First-principles data

| compound | symmetry | case | theory | remark | result |
|---|---|---|---|---|---|
| amorphous oxide of Ga and Zn in the atomic ratio 1:5 | - | O atom (bonded to 4 Zn; 2.95 Å from the defect) at an O vacancy (charge +2; the missing O was bonded to 4 Zn; nearest metals Zn at 2.0 Å, Zn at 2.2 Å, Zn at 2.6 Å, Zn at 2.9 Å and Zn at 3.3 Å) | LAK on r2SCAN geometries | such values missed their lab check; a learned potential made the glass | ¹⁷O C_Q -2.73 MHz |
| ordered Hf0.5Zr0.5O2 | Pc | silicon–silicon defect pair (Si_Hf–Si_Hf), polar orthorhombic phase, Hf and Zr in alternate (001) planes, charge -1, spin 1/2, about C1 symmetry, nucleus: Hf with 7 O at 2.04 to 2.33 Å, 3.53 Å from the atom with the most spin | DD-PBE0 on HSE06 geometries | this charge is never the stable one | ∫(ρ↑ − ρ↓) dV over the atom's Voronoi cell 0.008 electrons |
| Ru | P63/mmc | randomly placed Ni atoms on Ru sites, 12.0 per 100 lattice sites, atoms at rest, averaged over directions | PBEsol + Kubo-Greenwood | - | residual resistivity ρ0 29.1 μΩ·cm; ρ_res/c (c = defect concentration) 2.4 μΩ cm per % of sites |
| c-boron nitride | - | carbon dopant on a nitrogen site (C_N), charge +1, C3v symmetry | HSE06 at r2SCAN's lattice | the structure may be metastable in r2SCAN | interatomic distance d_C–B from the defect C, averaged over 3 adjacent B atoms 1.554 Å |